DFT results

A 2D sheet of In6TeSSe4 (uniaxial strain of +0.8% in the sheet plane, transverse to the shortest primitive vector) was studied in r2SCAN meta-GGA, where its strain energy equals 0.346 meV/atom and its uniaxial membrane stress (negative in compression) equals 0.414 N/m.
Within PET-OMat-S (machine-learned potential), cubic perovskite SrNbO3 (+2.4% biaxial strain parallel to (001)) is found to have a strain energy of 16.14 meV/atom and a direction-averaged in-plane stress σ_ip (positive for tension) of 7.659 GPa.
A 2D sheet of ZrMoS4 (ε_biax = +0.5% in plane) was studied in DFT (PBE), where its strain energy equals 0.755 meV/atom and its average in-plane stress σ_2D (+ tensile, − compressive) equals 0.619 N/m.
Within DFT (PBE), In2Ga2SeTe3 [Fmm2] (-3% biaxial strain parallel to (100)) is found to have a strain energy of 8.089 meV/atom and a direction-averaged in-plane stress σ_ip (positive for tension) of -1.480 GPa.
cubic SrTiO3 [Pm-3m] (+1.5% uniaxial strain along [111]) was studied in HSE06 hybrid DFT (remark: doubtful: it includes the strain energy of another functional's geometry), where its strain energy equals -0.882 meV/atom.
Within EAM (force field), TaWCo6 [P-6m2] (-0.75% biaxial strain in the (11-20) plane) is found to have a strain energy of -2.986 meV/atom and a direction-averaged in-plane stress σ_ip (positive for tension) of 2.074 GPa.
Within DFT (PBEsol), ZrTiO4 [C2/m] (+1.5% biaxial strain in (010), no Poisson relaxation) is found to have a strain energy of 7.386 meV/atom and a direction-averaged in-plane stress σ_ip (positive for tension) of 5.764 GPa.
Within DFT (PBEsol), wurtzite GaSb [P63mc] (+2.25% [1-100]/[11-20] shear strain) is found to have a strain energy of 1.335 meV/atom and a shear stress of 0.689 GPa.
Within EAM (force field), bcc Fe [Im-3m] (-2% biaxial strain parallel to (001)) is found to have a strain energy of 5.994 meV/atom and a direction-averaged in-plane stress σ_ip (positive for tension) of -4.004 GPa.
Within GFN1-xTB (tight binding), Sn3GeSi [R3m] (-3% biaxial strain in (0001), no Poisson relaxation) is found to have a strain energy of 25.23 meV/atom and a direction-averaged in-plane stress σ_ip (positive for tension) of -4.854 GPa.
Within DFT-LDA, LiSi2N3 [Cmc21] (+1.12% shear strain between [100] and [001]) is found to have a strain energy of 0.394 meV/atom and a shear stress of 1.185 GPa.
Within SevenNet-l3i5 (machine-learned potential), RuRh3Co2 [C2/m] (+1.2% biaxial strain parallel to (001)) is found to have a strain energy of 4.921 meV/atom and a direction-averaged in-plane stress σ_ip (positive for tension) of 4.804 GPa.
Within MACE-MPA-0 (machine-learned potential), Hf3TiO8 [P2/m] (+1% biaxial strain parallel to (100)) is found to have a strain energy of 2.223 meV/atom and a direction-averaged in-plane stress σ_ip (positive for tension) of 2.910 GPa.
Within PET-OMat-S (machine-learned potential), Ga3AlN4 [Cm] (+2% biaxial strain parallel to (001)) is found to have a strain energy of 9.890 meV/atom and a direction-averaged in-plane stress σ_ip (positive for tension) of 6.691 GPa.
Within PET-MAD-S 1.6 (machine-learned potential), a sheet of ReMoS2Se2 (+0.5% biaxial strain in its plane) is found to have a strain energy of 0.521 meV/atom and an average in-plane stress σ_2D (+ tensile, − compressive) of 0.547 N/m.
Within EAM (force field), WMo3 [P2/m] ([100] axis strained uniaxially by +1.5%) is found to have a strain energy of 3.419 meV/atom and an axial stress under uniaxial loading (tensile positive) of 4.570 GPa.